Co<sub>6</sub>Nb<sub>6</sub>Ta (R-3m), -1.5% equibiaxial strain in (10-10) by GGA-PBEsol → electronic DOS in a window of about ±0.4 eV centered on the Fermi energy 1.020 states/eV per atom, energy relative to the unstrained structure 9.394 meV/atom, mean in-plane stress (negative in compression) -7.126 GPa
Au<sub>5</sub>Cr<sub>3</sub> (Cmmm), at 2 GPa by r2SCAN meta-GGA (remark: not the ground state) → electronic DOS in a window of about ±0.2 eV centered on the Fermi energy 0.462 states/eV per atom, spin polarization near E<sub>F</sub> 31.31 %, highest spin moment of any atom 3.914 μB
Y<sub>2</sub>LaO<sub>4</sub> (Cmcm), +1.5% equibiaxial strain in (001) by r2SCAN meta-GGA → energy relative to the unstrained structure 5.593 meV/atom, mean in-plane stress (negative in compression) 4.012 GPa
InCu<sub>4</sub>Zn (F-43m) by r2SCAN meta-GGA → formation enthalpy 0.00 eV per atom
Ti2MoAl (P4/mmm) by GGA-PBEsol → Θ<sub>D</sub> (elastic) 437.6 K
TiTa4Re5 (P4/mmm) by r2SCAN-L → formation enthalpy -0.48 eV per atom
ZnHf4In5 (P4/mmm) by r2SCAN meta-GGA → mean atomic volume 21.1 Å3/atom
C<sub>4</sub>H<sub>12</sub>Pb (Pnma) by r2SCAN+D3(BJ) → theoretical density 2.613 g/cm³, nearest-neighbor distance averaged over all atoms 1.155 angstrom, lattice constant a 13.38 angstrom, b 7.962 angstrom, unit cell dimension c 6.382 angstrom, mean bond length between the Pb site and its 4 nearest neighbours 2.244 angstrom
CoPbNaH<sub>6</sub> (F-43m) by SCAN → formation enthalpy -0.06 eV per atom
MgHg2Zn3Te6 (Pmm2), at 3 GPa by PET-OMAD-S (machine-learned potential) → mean atomic volume 29.2 Å3/atom
MnSrSb (P4/nmm), at 4.5 GPa by HSE06 hybrid DFT → net magnetic moment μ 1.34 μB/atom
AuCo<sub>3</sub>Ca<sub>2</sub> (R-3m) by GGA-PBEsol → bulk modulus B 104 GPa